Computed values

1. rock-salt rubidium iodide in Fm-3m, #225: PBE+D3(BJ) calculated direct band gap 3.915 eV [experimental value: band gap = 6.3 eV (NaCl structure)]
2. SnPt2S3Se3 in P3m1, +0.75% uniaxial strain along [11-20]: r²SCAN+D3(BJ) average strain perpendicular to the loading direction -0.330 %
3. rhombohedral Cd2SeTe in R3m, #160, -2.4% biaxial strain in the (0001) plane: DFT (PBEsol) length of lattice vector a 4.343 Å, c lattice constant 22.27 Å, crystal density 5.908 g/cm³, average nearest-neighbor distance 2.662 Å, distance from cadmium to the closest atom in its first coordination shell 2.621 Å, distance from Cd to its farthest first-shell neighbor 2.799 Å
4. rhombohedral CaCdC2O6 in R-3, #148, +1.5% biaxial strain in the (10-10) plane: PET-OMat-S (machine-learned potential) atomic volume 12.6 Å³ per atom
5. orthorhombic In2GaP3 in Imm2, #44: DFT (PBEsol) atomic volume 23.5 Å³ per atom
6. tetragonal Co2HfPt2 in I4/mmm, #139: DFT (PBEsol) ΔHf -0.33 eV per atom
7. trigonal Zn4S2SeTe in P3m1, #156, P3m1 order with 40% unlike pairs: DFT (PBEsol) E − E(P3m1 order, 20% unlike pairs) 0.688 meV/atom
8. hexagonal tantalum(IV) selenide in P63/mmc, #194, -0.75% biaxial strain in the (0001) plane: PBE+D3(BJ) (remark: without LO-TO splitting) highest Γ-point phonon frequency 268 cm⁻¹
9. trigonal W2S3Te in P3m1, #156: r²SCAN+rVV10 crystal density 8.275 g/cm³, average nearest-neighbor distance 2.468 Å, length of lattice vector a 3.258 Å, c lattice constant 12.91 Å, ⟨dNN⟩ (W site, 6-fold coordination) 2.492 Å
10. monoclinic Hf2CrN3 in C2/m, #12, Immm order: DFT (PBEsol) mean density of states in a window of roughly ±0.4 eV centred on EF 0.327 states/eV per atom, degree of spin polarisation around EF -15.23 %, largest local magnetic moment (spin contribution) 2.272 Bohr magnetons, energy difference ΔE with respect to the C2/c ordered configuration -17.67 meV/atom
11. monoclinic HfMoSe4 in P2/m, #10: PBE+D3(BJ) crystal density 7.709 g/cm³, average nearest-neighbor distance 2.584 Å, length of lattice vector a 6.029 Å, lattice constant b 3.477 Å, c lattice constant 6.065 Å, lattice angle β of the conventional cell 90.07 degrees
12. tetragonal Rb3NbO8 in I-42m, #121: revTPSS (remark: doubtful) harmonic average of the effective mass of holes over crystal directions 4.545 m0